Compound & Symmetry & Method & Colour CIELAB (L*) & Colour CIELAB (a*) & Colour CIELAB (b*) & Colour CIELAB (C*) \\
\hline
La2Au3Al6 & P-62m & r²SCAN & 77 & -4 & 0.00 & 4 \\
orthorhombic V-Mo-Cr compound VMo2Cr3 & Cmmm & r²SCAN & 82 & 0.00 & 1 & 1 \\
orthorhombic PtSnS3 (platinum tin sulfide) & Pnma & r2SCAN+rVV10 & 71 & -2 & 0.00 & 2 \\
YSc2Ag & Pnma & r²SCAN & 80 & -1 & 5 & 6 \\
rhombohedral BaLaS2 (barium lanthanum sulfide) & R-3m & r2SCAN+rVV10 & 36 & 5 & 10 & 11 \\
cubic Y2Ir6B (yttrium iridium boride) & Fm-3m & r²SCAN & 74 & 5 & -8 & 10 \\
monoclinic La6SnS5 (lanthanum tin sulfide) & C2/m & r2SCAN+rVV10 & 60 & 10 & 4 & 11 \\
Y4Rh9Ga5 & R-3m & r²SCAN & 84 & -2 & 10 & 10 \\
cubic rhodium silicide & P213 & r²SCAN & 72 & -3 & -5 & 6 \\
Fe3AuAl4 & P4/mmm & r²SCAN & 75 & 0.00 & 5 & 5 \\
La2PtAg & P21/m & r²SCAN & 73 & 6 & 8 & 10 \\
cubic LiNi2Si (lithium nickel silicide) & Fm-3m & r²SCAN & 75 & 1 & 6 & 7 \\
La2Pt2Sn & P4/mbm & r²SCAN & 72 & 0.00 & -3 & 3 \\
tetragonal La-Mg-Sn compound LaMgSn6 & P4/mmm & r²SCAN & 91 & -1 & 5 & 5 \\
tetragonal Nd-Cu-Al compound NdCuAl3 & I4mm & r²SCAN & 80 & 0.00 & 0.00 & 0.00 \\
orthorhombic Ta-Mo compound TaMo & Cmmm & r²SCAN & 81 & -1 & -1 & 1 \\